First-principles data

r²SCAN+rVV10 predicts that ZrHSeCl in R3m has a quadrupole coupling size (H) of 0.047 MHz, a highest NQR line (H) of 0.036 MHz, a field gradient Vzz (Se) of -2.76 ×10²¹ V/m², a field gradient's asymmetry (Se) of 0.00, a field gradient Vzz (Cl) of 1.28 ×10²¹ V/m² and a field gradient's asymmetry (Cl) of 0.00.
DFT (r2SCAN) predicts that monoclinic Y$_{6}$Ge$_{2}$Se$_{3}$S in C2/m has a quadrupole coupling size (S) of 2.07 MHz and a highest NQR line (S) of 1.03 MHz.
DFT (r2SCAN) gives tetragonal HfAuN in I4/mmm a quadrupole coupling size (N) of 0.424 MHz and a highest NQR line (N) of 0.318 MHz.
DFT (r2SCAN) gives tetragonal In$_{2}$La$_{2}$Ca$_{2}$N in I4$_{1}$/amd a quadrupole coupling size (La) of 137 MHz, a highest NQR line (La) of 29.3 MHz, a field gradient Vzz (In) of -12.4 ×10²¹ V/m², a field gradient's asymmetry (In) of 0.23, a quadrupole coupling size (In) of 232 MHz and a highest NQR line (In) of 38.6 MHz.
r²SCAN+rVV10 gives MgZn2Br6·6H2O in Immm a quadrupole coupling size (Zn) of 7.36 MHz and a highest NQR line (Zn) of 2.18 MHz.
DFT (r2SCAN) predicts that monoclinic AlGaLa in C2/m has a quadrupole coupling size (Ga) of 18.0 MHz, a highest NQR line (Ga) of 9.13 MHz, a field gradient Vzz (Al) of 0.83 ×10²¹ V/m², a field gradient's asymmetry (Al) of 0.11, a quadrupole coupling size (Al) of 2.95 MHz and a highest NQR line (Al) of 0.884 MHz.
r²SCAN+U predicts that Sr2CuO2Cl2 in I4/mmm has a quadrupole coupling size (Cu) of 52.6 MHz, a highest NQR line (Cu) of 26.3 MHz, a field gradient Vzz (O) of 10.4 ×10²¹ V/m², a field gradient's asymmetry (O) of 0.31, a quadrupole coupling size (O) of 6.45 MHz and a highest NQR line (O) of 1.90 MHz.
DFT (r2SCAN) predicts that tetragonal Ni$_{6}$TiGe in P4/mmm has a quadrupole coupling size (Ge) of 6.82 MHz and a highest NQR line (Ge) of 1.14 MHz.
r²SCAN+rVV10 gives BaCaAsH in P63mc a quadrupole coupling size (Ca) of 1.94 MHz, a highest NQR line (Ca) of 0.416 MHz, a field gradient Vzz (As) of 2.43 ×10²¹ V/m², a field gradient's asymmetry (As) of 0.00, a quadrupole coupling size (As) of 18.3 MHz and a highest NQR line (As) of 9.15 MHz.
r²SCAN+U+rVV10 predicts that MgCoCl4·8H2O in P-1 has a quadrupole coupling size (Co) of 88.8 MHz and a highest NQR line (Co) of 17.6 MHz.
r²SCAN+rVV10 predicts that C15H11ClLiN3O4 in P-1 has a quadrupole coupling size (Cl) of 2.35 MHz and a highest NQR line (Cl) of 1.22 MHz.
DFT (r2SCAN) predicts that hexagonal ZrCs$_{2}$Ge$_{3}$O$_{9}$ in P6$_{3}$/m has a quadrupole coupling size (Zr) of 12.6 MHz, a highest NQR line (Zr) of 3.77 MHz, a field gradient Vzz (Ge) of -8.53 ×10²¹ V/m², a field gradient's asymmetry (Ge) of 0.98, a quadrupole coupling size (Ge) of 40.4 MHz and a highest NQR line (Ge) of 6.18 MHz.
r²SCAN+U+rVV10 gives trigonal VYCsCl$_{6}$ in P312 a quadrupole coupling size (Cl) of 10.0 MHz and a highest NQR line (Cl) of 5.38 MHz.
DFT (r2SCAN) gives rhombohedral Al$_{4}$AuSrGe$_{2}$ in R$\bar{3}$m a quadrupole coupling size (Ge) of 12.9 MHz and a highest NQR line (Ge) of 2.16 MHz.
r²SCAN+U+rVV10 predicts that orthorhombic TiIBr$_{2}$ in Amm2 has a quadrupole coupling size (I) of 413 MHz and a highest NQR line (I) of 117 MHz.
DFT (r2SCAN) gives tetragonal CoY$_{2}$LaCa in P4/mmm a quadrupole coupling size (La) of 18.7 MHz, a highest NQR line (La) of 4.00 MHz, a field gradient Vzz (Y) of -11.8 ×10²¹ V/m², a field gradient's asymmetry (Y) of 0.18, a field gradient Vzz (Co) of 4.42 ×10²¹ V/m² and a field gradient's asymmetry (Co) of 0.00.
DFT (r2SCAN) predicts that rhombohedral TaCu$_{3}$Se$_{3}$S in R3m has a quadrupole coupling size (Ta) of 192 MHz, a highest NQR line (Ta) of 41.1 MHz, a field gradient Vzz (Se) of -7.52 ×10²¹ V/m², a field gradient's asymmetry (Se) of 0.13, a field gradient Vzz (S) of -4.50 ×10²¹ V/m² and a field gradient's asymmetry (S) of 0.00.
r²SCAN+U gives RbCa2NpBr8 in P2/m a quadrupole coupling size (Ca) of 1.04 MHz and a highest NQR line (Ca) of 0.213 MHz.
DFT (r2SCAN) gives tetragonal Zn$_{2}$ScSr in P4/mmm a quadrupole coupling size (Sc) of 16.8 MHz, a highest NQR line (Sc) of 3.61 MHz, a field gradient Vzz (Zn) of -1.54 ×10²¹ V/m², a field gradient's asymmetry (Zn) of 0.00, a quadrupole coupling size (Zn) of 4.53 MHz and a highest NQR line (Zn) of 1.36 MHz.
DFT (r2SCAN) gives Au6ZnAl2 in Fmmm a quadrupole coupling size (Al) of 1.98 MHz and a highest NQR line (Al) of 0.586 MHz.
r²SCAN+U+rVV10 predicts that Ti3SBr7 in P3m1 has a quadrupole coupling size (S) of 1.77 MHz and a highest NQR line (S) of 0.886 MHz.
DFT (r2SCAN) predicts that monoclinic Al$_{4}$Fe$_{2}$HfSc in Pm has a quadrupole coupling size (Hf) of 1460 MHz and a highest NQR line (Hf) of 313 MHz.
DFT (r2SCAN) predicts that monoclinic TaAlCaO$_{5}$ in P2$_{1}$/c has a quadrupole coupling size (Al) of 3.11 MHz and a highest NQR line (Al) of 0.852 MHz.
DFT (r2SCAN) gives tetragonal Zn$_{2}$BaSi$_{2}$ in I4/mmm a quadrupole coupling size (Zn) of 5.81 MHz, a highest NQR line (Zn) of 1.74 MHz, a field gradient Vzz (Si) of 1.98 ×10²¹ V/m² and a field gradient's asymmetry (Si) of 0.00.